Calculated properties

Zn3AuCa in C2/c, #15, Cd_Au center, 1 in 6; vdW-DF2 (remark: doubtful: it includes the strain energy of another functional's geometry); energy of substitution: 1.11 eV
Ga6N2P3As in P3m1, Si substituting for As, 1 in 4; PET-OMat-S (machine-learned potential); energy of substitution: 0.99 eV